DFT results

low-density non-crystalline InGaZnO₄ (mass density 5.53 g/cm³), Ga atom (bonded to 4 O; 3.41 Å from the defect) at interstitial H (charge -1; as a hydroxyl; nearest metals In at 2.6 Å, Ga at 2.6 Å, Ga at 3.1 Å, In at 3.3 Å and Ga at 3.4 Å) | HSE06 on r2SCAN geometries (remark: such values missed their lab check; a learned potential made the glass; metals trap two of the electrons, and in HSE06 such forms are almost never as stable as charge +1) | C_Q(⁷¹Ga): 16.4 MHz